First-principles data

- In2Ga2P3As (space group Cmm2), on the lattice of In2Ga2P3Sb: HSE06 calculated Eg (direct) 1.069 eV